{"compound": "Ra₂SrBi₂", "space_group": "No. 36", "method": "r2SCAN+rVV10", "field gradient Vzz (Sr) [×10²¹ V/m²]": 2.51, "field gradient's asymmetry (Sr)": 0.09, "quadrupole coupling size (Sr) [MHz]": 18.5, "highest NQR line (Sr) [MHz]": 3.09}
{"compound": "Rb₂ThI₄Br₂", "space_group": "No. 12", "method": "r2SCAN+rVV10", "field gradient Vzz (Br) [×10²¹ V/m²]": 2.86, "field gradient's asymmetry (Br)": 0.65, "quadrupole coupling size (Br) [MHz]": 21.3, "highest NQR line (Br) [MHz]": 11.4}
{"compound": "ordered Mg₀.₅Cd₀.₅Te₀.₂₅Se₀.₇₅", "space_group": "No. 5", "method": "r2SCAN+rVV10", "field gradient Vzz (Mg) [×10²¹ V/m²]": 0.46, "field gradient's asymmetry (Mg)": 0.20, "quadrupole coupling size (Mg) [MHz]": 2.20, "highest NQR line (Mg) [MHz]": 0.656, "field gradient Vzz (Cd) [×10²¹ V/m²]": -0.72, "field gradient's asymmetry (Cd)": 0.90}
{"compound": "NH₄CuPO₄·H₂O", "space_group": "No. 31", "method": "r2SCAN+U+rVV10", "field gradient Vzz (N) [×10²¹ V/m²]": 1.07, "field gradient's asymmetry (N)": 0.99, "quadrupole coupling size (N) [MHz]": 0.531, "highest NQR line (N) [MHz]": 0.529, "field gradient Vzz (Cu) [×10²¹ V/m²]": 27.6, "field gradient's asymmetry (Cu)": 0.06}
{"compound": "RaLa2Cr2TiO9", "space_group": "Cmmm", "method": "r2SCAN+U", "field gradient Vzz (Ra) [×10²¹ V/m²]": -11.3, "field gradient's asymmetry (Ra)": 0.40, "field gradient Vzz (La) [×10²¹ V/m²]": 4.30, "field gradient's asymmetry (La)": 0.61, "quadrupole coupling size (La) [MHz]": 21.4, "highest NQR line (La) [MHz]": 4.41}
{"compound": "LaPd₃Ga₉", "space_group": "No. 12", "method": "DFT (r2SCAN)", "field gradient Vzz (La) [×10²¹ V/m²]": -4.55, "field gradient's asymmetry (La)": 0.42, "quadrupole coupling size (La) [MHz]": 22.6, "highest NQR line (La) [MHz]": 4.77}
{"compound": "Sc2SnSe4", "space_group": "Cmcm", "method": "DFT (r2SCAN)", "field gradient Vzz (Sc) [×10²¹ V/m²]": -1.22, "field gradient's asymmetry (Sc)": 0.43, "quadrupole coupling size (Sc) [MHz]": 6.51, "highest NQR line (Sc) [MHz]": 1.37, "field gradient Vzz (Sn) [×10²¹ V/m²]": 21.3, "field gradient's asymmetry (Sn)": 0.19}
{"compound": "antiperovskite K₃OBr", "method": "r2SCAN+rVV10", "field gradient Vzz (K) [×10²¹ V/m²]": -9.70, "field gradient's asymmetry (K)": 0.00, "quadrupole coupling size (K) [MHz]": 14.2, "highest NQR line (K) [MHz]": 7.08, "field gradient Vzz (O) [×10²¹ V/m²]": 0.00, "field gradient Vzz (Br) [×10²¹ V/m²]": 0.00}
{"compound": "ScPtCu₂", "space_group": "No. 59", "method": "DFT (r2SCAN)", "field gradient Vzz (Sc) [×10²¹ V/m²]": -1.35, "field gradient's asymmetry (Sc)": 0.38, "quadrupole coupling size (Sc) [MHz]": 7.16, "highest NQR line (Sc) [MHz]": 1.51, "field gradient Vzz (Cu) [×10²¹ V/m²]": 1.78, "field gradient's asymmetry (Cu)": 0.32}
{"compound": "RbAgMgS₂", "space_group": "No. 67", "method": "r2SCAN+rVV10", "field gradient Vzz (Mg) [×10²¹ V/m²]": 1.07, "field gradient's asymmetry (Mg)": 0.08, "quadrupole coupling size (Mg) [MHz]": 5.16, "highest NQR line (Mg) [MHz]": 1.55, "field gradient Vzz (S) [×10²¹ V/m²]": 5.01, "field gradient's asymmetry (S)": 0.36}
{"compound": "Ca₂Mg₁₂Ga₇", "space_group": "No. 147", "method": "DFT (r2SCAN)", "field gradient Vzz (Ca) [×10²¹ V/m²]": -0.75, "field gradient's asymmetry (Ca)": 0.00, "quadrupole coupling size (Ca) [MHz]": 0.743, "highest NQR line (Ca) [MHz]": 0.159}
{"compound": "K₃InNp₂O₉", "space_group": "No. 164", "method": "r2SCAN+U", "field gradient Vzz (In) [×10²¹ V/m²]": 0.086, "field gradient's asymmetry (In)": 0.00, "quadrupole coupling size (In) [MHz]": 1.60, "highest NQR line (In) [MHz]": 0.267}
{"compound": "In₁₂Ga₇Sn", "space_group": "No. 148", "method": "DFT (r2SCAN)", "field gradient Vzz (Sn) [×10²¹ V/m²]": -3.33, "field gradient's asymmetry (Sn)": 0.00}
{"compound": "Na₅GaGe₂", "space_group": "No. 11", "method": "DFT (r2SCAN)", "field gradient Vzz (Ga) [×10²¹ V/m²]": -17.5, "field gradient's asymmetry (Ga)": 0.03, "quadrupole coupling size (Ga) [MHz]": 72.4, "highest NQR line (Ga) [MHz]": 36.2}
{"compound": "ScZr2Ru", "space_group": "Imm2", "method": "DFT (r2SCAN)", "field gradient Vzz (Sc) [×10²¹ V/m²]": 3.27, "field gradient's asymmetry (Sc)": 0.19, "quadrupole coupling size (Sc) [MHz]": 17.4, "highest NQR line (Sc) [MHz]": 3.72, "field gradient Vzz (Ru) [×10²¹ V/m²]": -6.19, "field gradient's asymmetry (Ru)": 0.62}
{"compound": "TlCrP2O7", "space_group": "P21/c", "method": "r2SCAN+U", "field gradient Vzz (Tl) [×10²¹ V/m²]": -6.08, "field gradient's asymmetry (Tl)": 0.46, "field gradient Vzz (Cr) [×10²¹ V/m²]": 0.63, "field gradient's asymmetry (Cr)": 0.52, "quadrupole coupling size (Cr) [MHz]": 2.27, "highest NQR line (Cr) [MHz]": 1.19}